Computed values

Within DFT-LDA, Ti₄PtAg in P4/mmm is found to have a calculated bandgap of 0.00 eV.